DFT results

Zn2SiS2 (Imm2), temperature: 300, grain: 20, mass of: Zn, mass: 28.0; Boltzmann equation in r2SCAN, with Zn's mass set to 28; κl,avg (300 K, BTE, r2SCAN, mass of one element modified): 17.97 W m⁻¹ K⁻¹; lattice thermal conductivity along the most conductive direction at 300 K (BTE, r2SCAN, atomic mass of one element changed): 20.76 W m⁻¹ K⁻¹; lattice thermal conductivity along the least conductive direction at 300 K (BTE, r2SCAN, one element's atomic mass modified): 15.22 W m⁻¹ K⁻¹; lattice thermal conductivity anisotropy κ_max/κ_min at 300 K with one element's mass changed (BTE, r2SCAN): 1.36; mean phonon thermal conductivity of the isotopically pure crystal at 300 K from the Boltzmann transport equation in r2SCAN, with the mass of one element altered: 18.37 W m⁻¹ K⁻¹; average frequency-normalised phonon broadening at 300 K from Boltzmann transport in r2SCAN with a modified mass for one element: 1.11 %
Ca6Sn2NH (Fm-3m), temperature: 300, mass of: H, mass: 19.0; Boltzmann equation in r2SCAN, with H's mass set to 19; κl,avg (300 K, BTE, r2SCAN, mass of one element modified): 3.35 W m⁻¹ K⁻¹; lattice thermal conductivity along the most conductive direction at 300 K (BTE, r2SCAN, atomic mass of one element changed): 3.35 W m⁻¹ K⁻¹; lattice thermal conductivity along the least conductive direction at 300 K (BTE, r2SCAN, one element's atomic mass modified): 3.35 W m⁻¹ K⁻¹; lattice thermal conductivity anisotropy κ_max/κ_min at 300 K with one element's mass changed (BTE, r2SCAN): 1.00; mean phonon thermal conductivity of the isotopically pure crystal at 300 K from the Boltzmann transport equation in r2SCAN, with the mass of one element altered: 3.40 W m⁻¹ K⁻¹; average frequency-normalised phonon broadening at 300 K from Boltzmann transport in r2SCAN with a modified mass for one element: 2.33 %
YOsBeB (Pna21), temperature: 300, mass of: Os, mass: 101.1; Boltzmann equation in r2SCAN, with Os's mass set to 101.1; κl,avg (300 K, BTE, r2SCAN, mass of one element modified): 22.93 W m⁻¹ K⁻¹; lattice thermal conductivity along the most conductive direction at 300 K (BTE, r2SCAN, atomic mass of one element changed): 24.44 W m⁻¹ K⁻¹; lattice thermal conductivity along the least conductive direction at 300 K (BTE, r2SCAN, one element's atomic mass modified): 21.42 W m⁻¹ K⁻¹; lattice thermal conductivity anisotropy κ_max/κ_min at 300 K with one element's mass changed (BTE, r2SCAN): 1.14; mean phonon thermal conductivity of the isotopically pure crystal at 300 K from the Boltzmann transport equation in r2SCAN, with the mass of one element altered: 23.26 W m⁻¹ K⁻¹; average frequency-normalised phonon broadening at 300 K from Boltzmann transport in r2SCAN with a modified mass for one element: 0.55 %
LiTaO2 (P63/mmc), temperature: 300, mass of: Li, mass: 1.0; Boltzmann equation in r2SCAN, with Li's mass set to 1; κl,avg (300 K, BTE, r2SCAN, mass of one element modified): 72.52 W m⁻¹ K⁻¹; lattice thermal conductivity along the most conductive direction at 300 K (BTE, r2SCAN, atomic mass of one element changed): 102.27 W m⁻¹ K⁻¹; lattice thermal conductivity along the least conductive direction at 300 K (BTE, r2SCAN, one element's atomic mass modified): 13.03 W m⁻¹ K⁻¹; lattice thermal conductivity anisotropy κ_max/κ_min at 300 K with one element's mass changed (BTE, r2SCAN): 7.85; mean phonon thermal conductivity of the isotopically pure crystal at 300 K from the Boltzmann transport equation in r2SCAN, with the mass of one element altered: 72.65 W m⁻¹ K⁻¹; average frequency-normalised phonon broadening at 300 K from Boltzmann transport in r2SCAN with a modified mass for one element: 0.90 %
TiPdPb (F-43m), temperature: 300, mass of: Pb, mass: 118.7; Boltzmann equation in r2SCAN, with Pb's mass set to 118.7; κl,avg (300 K, BTE, r2SCAN, mass of one element modified): 9.99 W m⁻¹ K⁻¹; lattice thermal conductivity along the most conductive direction at 300 K (BTE, r2SCAN, atomic mass of one element changed): 9.99 W m⁻¹ K⁻¹; lattice thermal conductivity along the least conductive direction at 300 K (BTE, r2SCAN, one element's atomic mass modified): 9.99 W m⁻¹ K⁻¹; lattice thermal conductivity anisotropy κ_max/κ_min at 300 K with one element's mass changed (BTE, r2SCAN): 1.00; mean phonon thermal conductivity of the isotopically pure crystal at 300 K from the Boltzmann transport equation in r2SCAN, with the mass of one element altered: 10.27 W m⁻¹ K⁻¹; average frequency-normalised phonon broadening at 300 K from Boltzmann transport in r2SCAN with a modified mass for one element: 0.90 %
MnAlSi (I4mm), temperature: 300, grain: 20, mass of: Mn, mass: 186.2; Boltzmann equation in r2SCAN+rVV10, with Mn's mass set to 186.2; κl,avg (300 K, BTE, r2SCAN, mass of one element modified): 23.11 W m⁻¹ K⁻¹; lattice thermal conductivity along the most conductive direction at 300 K (BTE, r2SCAN, atomic mass of one element changed): 23.72 W m⁻¹ K⁻¹; lattice thermal conductivity along the least conductive direction at 300 K (BTE, r2SCAN, one element's atomic mass modified): 21.88 W m⁻¹ K⁻¹; lattice thermal conductivity anisotropy κ_max/κ_min at 300 K with one element's mass changed (BTE, r2SCAN): 1.08; mean phonon thermal conductivity of the isotopically pure crystal at 300 K from the Boltzmann transport equation in r2SCAN, with the mass of one element altered: 23.18 W m⁻¹ K⁻¹; average frequency-normalised phonon broadening at 300 K from Boltzmann transport in r2SCAN with a modified mass for one element: 0.85 %
RaPo (Fm-3m), temperature: 300, mass of: Ra, mass: 90.0; Boltzmann equation in r2SCAN+rVV10, with Ra's mass set to 90; κl,avg (300 K, BTE, r2SCAN, mass of one element modified): 5.18 W m⁻¹ K⁻¹; lattice thermal conductivity along the most conductive direction at 300 K (BTE, r2SCAN, atomic mass of one element changed): 5.18 W m⁻¹ K⁻¹; lattice thermal conductivity along the least conductive direction at 300 K (BTE, r2SCAN, one element's atomic mass modified): 5.18 W m⁻¹ K⁻¹; lattice thermal conductivity anisotropy κ_max/κ_min at 300 K with one element's mass changed (BTE, r2SCAN): 1.00; mean phonon thermal conductivity of the isotopically pure crystal at 300 K from the Boltzmann transport equation in r2SCAN, with the mass of one element altered: 5.18 W m⁻¹ K⁻¹; average frequency-normalised phonon broadening at 300 K from Boltzmann transport in r2SCAN with a modified mass for one element: 1.30 %
IrBO3 (R-3c), temperature: 300, mass of: Ir, mass: 48.0; Boltzmann equation in r2SCAN, with Ir's mass set to 48; κl,avg (300 K, BTE, r2SCAN, mass of one element modified): 65.43 W m⁻¹ K⁻¹; lattice thermal conductivity along the most conductive direction at 300 K (BTE, r2SCAN, atomic mass of one element changed): 65.83 W m⁻¹ K⁻¹; lattice thermal conductivity along the least conductive direction at 300 K (BTE, r2SCAN, one element's atomic mass modified): 64.64 W m⁻¹ K⁻¹; lattice thermal conductivity anisotropy κ_max/κ_min at 300 K with one element's mass changed (BTE, r2SCAN): 1.02; mean phonon thermal conductivity of the isotopically pure crystal at 300 K from the Boltzmann transport equation in r2SCAN, with the mass of one element altered: 66.33 W m⁻¹ K⁻¹; average frequency-normalised phonon broadening at 300 K from Boltzmann transport in r2SCAN with a modified mass for one element: 0.34 %
FeSi-type OsSi, temperature: 300, mass of: Os, mass: 101.0; Boltzmann equation in r2SCAN, with Os's mass set to 101; κl,avg (300 K, BTE, r2SCAN, mass of one element modified): 18.81 W m⁻¹ K⁻¹; lattice thermal conductivity along the most conductive direction at 300 K (BTE, r2SCAN, atomic mass of one element changed): 18.81 W m⁻¹ K⁻¹; lattice thermal conductivity along the least conductive direction at 300 K (BTE, r2SCAN, one element's atomic mass modified): 18.81 W m⁻¹ K⁻¹; lattice thermal conductivity anisotropy κ_max/κ_min at 300 K with one element's mass changed (BTE, r2SCAN): 1.00; mean phonon thermal conductivity of the isotopically pure crystal at 300 K from the Boltzmann transport equation in r2SCAN, with the mass of one element altered: 19.04 W m⁻¹ K⁻¹; average frequency-normalised phonon broadening at 300 K from Boltzmann transport in r2SCAN with a modified mass for one element: 0.50 %
ordered Mg0.25Cd0.25Zn0.5Sb (P21), temperature: 300, mass of: Cd, mass: 65.4; Boltzmann equation in r2SCAN, with Cd's mass set to 65.4; κl,avg (300 K, BTE, r2SCAN, mass of one element modified): 1.86 W m⁻¹ K⁻¹; lattice thermal conductivity along the most conductive direction at 300 K (BTE, r2SCAN, atomic mass of one element changed): 1.95 W m⁻¹ K⁻¹; lattice thermal conductivity along the least conductive direction at 300 K (BTE, r2SCAN, one element's atomic mass modified): 1.71 W m⁻¹ K⁻¹; lattice thermal conductivity anisotropy κ_max/κ_min at 300 K with one element's mass changed (BTE, r2SCAN): 1.14; mean phonon thermal conductivity of the isotopically pure crystal at 300 K from the Boltzmann transport equation in r2SCAN, with the mass of one element altered: 1.86 W m⁻¹ K⁻¹; average frequency-normalised phonon broadening at 300 K from Boltzmann transport in r2SCAN with a modified mass for one element: 3.38 %
BeGa2GeN4 (Pmn21), temperature: 300, mass of: Be, mass: 24.3; Boltzmann equation in r2SCAN, with Be's mass set to 24.3; κl,avg (300 K, BTE, r2SCAN, mass of one element modified): 71.07 W m⁻¹ K⁻¹; lattice thermal conductivity along the most conductive direction at 300 K (BTE, r2SCAN, atomic mass of one element changed): 76.29 W m⁻¹ K⁻¹; lattice thermal conductivity along the least conductive direction at 300 K (BTE, r2SCAN, one element's atomic mass modified): 64.30 W m⁻¹ K⁻¹; lattice thermal conductivity anisotropy κ_max/κ_min at 300 K with one element's mass changed (BTE, r2SCAN): 1.19; mean phonon thermal conductivity of the isotopically pure crystal at 300 K from the Boltzmann transport equation in r2SCAN, with the mass of one element altered: 74.79 W m⁻¹ K⁻¹; average frequency-normalised phonon broadening at 300 K from Boltzmann transport in r2SCAN with a modified mass for one element: 0.43 %
BeSeO4 (I-4), temperature: 300, mass of: Se, mass: 16.0; Boltzmann equation in r2SCAN+rVV10, with Se's mass set to 16; κl,avg (300 K, BTE, r2SCAN, mass of one element modified): 18.73 W m⁻¹ K⁻¹; lattice thermal conductivity along the most conductive direction at 300 K (BTE, r2SCAN, atomic mass of one element changed): 19.33 W m⁻¹ K⁻¹; lattice thermal conductivity along the least conductive direction at 300 K (BTE, r2SCAN, one element's atomic mass modified): 17.53 W m⁻¹ K⁻¹; lattice thermal conductivity anisotropy κ_max/κ_min at 300 K with one element's mass changed (BTE, r2SCAN): 1.10; mean phonon thermal conductivity of the isotopically pure crystal at 300 K from the Boltzmann transport equation in r2SCAN, with the mass of one element altered: 18.78 W m⁻¹ K⁻¹; average frequency-normalised phonon broadening at 300 K from Boltzmann transport in r2SCAN with a modified mass for one element: 1.01 %
ordered BeGe0.5Si0.5N2 (Pmn21), temperature: 300, mass of: Ge, mass: 28.1; Boltzmann equation in r2SCAN, with Ge's mass set to 28.1; κl,avg (300 K, BTE, r2SCAN, mass of one element modified): 135.57 W m⁻¹ K⁻¹; lattice thermal conductivity along the most conductive direction at 300 K (BTE, r2SCAN, atomic mass of one element changed): 158.65 W m⁻¹ K⁻¹; lattice thermal conductivity along the least conductive direction at 300 K (BTE, r2SCAN, one element's atomic mass modified): 113.78 W m⁻¹ K⁻¹; lattice thermal conductivity anisotropy κ_max/κ_min at 300 K with one element's mass changed (BTE, r2SCAN): 1.39; mean phonon thermal conductivity of the isotopically pure crystal at 300 K from the Boltzmann transport equation in r2SCAN, with the mass of one element altered: 146.74 W m⁻¹ K⁻¹; average frequency-normalised phonon broadening at 300 K from Boltzmann transport in r2SCAN with a modified mass for one element: 0.17 %
chalcopyrite ZnGeP2, temperature: 300, mass of: Ge, mass: 28.1; Boltzmann equation in r2SCAN, with Ge's mass set to 28.1; κl,avg (300 K, BTE, r2SCAN, mass of one element modified): 28.82 W m⁻¹ K⁻¹; lattice thermal conductivity along the most conductive direction at 300 K (BTE, r2SCAN, atomic mass of one element changed): 29.73 W m⁻¹ K⁻¹; lattice thermal conductivity along the least conductive direction at 300 K (BTE, r2SCAN, one element's atomic mass modified): 28.36 W m⁻¹ K⁻¹; lattice thermal conductivity anisotropy κ_max/κ_min at 300 K with one element's mass changed (BTE, r2SCAN): 1.05; mean phonon thermal conductivity of the isotopically pure crystal at 300 K from the Boltzmann transport equation in r2SCAN, with the mass of one element altered: 29.74 W m⁻¹ K⁻¹; average frequency-normalised phonon broadening at 300 K from Boltzmann transport in r2SCAN with a modified mass for one element: 0.74 %
BeAl2SiN4 (I-42m), temperature: 300, grain: 20, mass of: Be, mass: 24.3; Boltzmann equation in r2SCAN, with Be's mass set to 24.3; κl,avg (300 K, BTE, r2SCAN, mass of one element modified): 73.11 W m⁻¹ K⁻¹; lattice thermal conductivity along the most conductive direction at 300 K (BTE, r2SCAN, atomic mass of one element changed): 74.53 W m⁻¹ K⁻¹; lattice thermal conductivity along the least conductive direction at 300 K (BTE, r2SCAN, one element's atomic mass modified): 72.40 W m⁻¹ K⁻¹; lattice thermal conductivity anisotropy κ_max/κ_min at 300 K with one element's mass changed (BTE, r2SCAN): 1.03; mean phonon thermal conductivity of the isotopically pure crystal at 300 K from the Boltzmann transport equation in r2SCAN, with the mass of one element altered: 73.51 W m⁻¹ K⁻¹; average frequency-normalised phonon broadening at 300 K from Boltzmann transport in r2SCAN with a modified mass for one element: 0.38 %
GdYAl2O6 (Pmn21), temperature: 300, mass of: Y, mass: 157.2; Boltzmann equation in r2SCAN, with Y's mass set to 157.2 (remark: without scattering by spins); κl,avg (300 K, BTE, r2SCAN, mass of one element modified): 10.07 W m⁻¹ K⁻¹; lattice thermal conductivity along the most conductive direction at 300 K (BTE, r2SCAN, atomic mass of one element changed): 10.95 W m⁻¹ K⁻¹; lattice thermal conductivity along the least conductive direction at 300 K (BTE, r2SCAN, one element's atomic mass modified): 8.46 W m⁻¹ K⁻¹; lattice thermal conductivity anisotropy κ_max/κ_min at 300 K with one element's mass changed (BTE, r2SCAN): 1.29; mean phonon thermal conductivity of the isotopically pure crystal at 300 K from the Boltzmann transport equation in r2SCAN, with the mass of one element altered: 10.14 W m⁻¹ K⁻¹; a-axis lattice thermal conductivity κ_lat at 300 K with mass substitution on one element (r2SCAN, phonon BTE): 10.95 W m⁻¹ K⁻¹